{"formula": "Ca1 S2 Tl2", "sg": "#164", "xc": "r2SCAN meta-GGA", "ε_inf": 6.33, "min. optical phonon freq. (Γ point) [cm^-1]": 36, "highest Γ-point phonon frequency including LO–TO splitting [cm^-1]": 314, "mean polar phonon frequency [cm^-1]": 126}
{"formula": "Cl1 F1 H1 Rb1", "sg": "#31", "xc": "r2SCAN meta-GGA", "ε_inf": 2.09, "min. optical phonon freq. (Γ point) [cm^-1]": 33, "highest Γ-point phonon frequency including LO–TO splitting [cm^-1]": 2824, "mean polar phonon frequency [cm^-1]": 83}